## tetragonal CuGd2O4 (space group I4/mmm)
PW91 results
remark: doubtful
density of states within about 0.2 eV of the Fermi energy: 0.105 states/eV per atom
spin polarisation near the Fermi level: 9.67 %

## monoclinic ClTeZn (space group P21/m)
PBE+D3(BJ) results
remark: doubtful: it relaxed to a cell whose proportions differ from the given one's by over 8%
density of states within about 0.2 eV of the Fermi energy: 0.145 states/eV per atom

## trigonal CoCu2Ni (space group P3m1), (0001)-plane biaxial strain: -2.4%, cell clamped out of plane
LDA results
density of states within about 0.2 eV of the Fermi energy: 0.675 states/eV per atom
spin polarisation near the Fermi level: -32.65 %
maximum local spin moment: 1.515 Bohr magnetons

## orthorhombic Al3CuPtRh (space group Pmmm)
PBE results
density of states within about 0.2 eV of the Fermi energy: 0.364 states/eV per atom

## Ti4C3N (space group R-3m)
PBE results
density of states within about 0.2 eV of the Fermi energy: 0.205 states/eV per atom

## CdI2-type PdTe2, under biaxial strain of -3% in the (0001) plane
WC results
density of states within about 0.2 eV of the Fermi energy: 0.491 states/eV per atom

## tetragonal N5Nb3Ti2 (space group I4/mmm), fixed Hf3Ti2N5 cell
PW91 results
density of states within about 0.2 eV of the Fermi energy: 0.488 states/eV per atom

## Ti2MnCN2 (space group P3m1)
PBEsol results
density of states within about 0.2 eV of the Fermi energy: 0.541 states/eV per atom
spin polarisation near the Fermi level: -2.91 %
maximum local spin moment: 1.814 Bohr magnetons

## hcp Cu, initialized in the P-3m1 phase
rev-vdW-DF2 results
density of states within about 0.2 eV of the Fermi energy: 0.336 states/eV per atom
average Fermi velocity: 9.548 10⁵ m/s

## tetragonal Al2Cu2Li (space group P4/nmm)
r2SCAN results
remark: doubtful
density of states within about 0.2 eV of the Fermi energy: 0.383 states/eV per atom

## tetragonal Pb2SnSr (space group P4/mmm), under 0.5 GPa pressure
PBE results
remark: doubtful
density of states within about 0.2 eV of the Fermi energy: 0.417 states/eV per atom
average Fermi velocity: 4.709 10⁵ m/s

## tetragonal N2TiW (space group P4/mmm)
PBEsol results
density of states within about 0.2 eV of the Fermi energy: 0.547 states/eV per atom
average Fermi velocity: 6.511 10⁵ m/s